compound  space group  method  remark  energy of mixing ΔE_mix (reference states: AlInN₂ and InBN₂, both in space group Cm) [meV atom⁻¹]
monoclinic AlIn₂BN₄  Cm  optB88-vdW  doubtful: the cell and its end members may not have kept one structure  38.93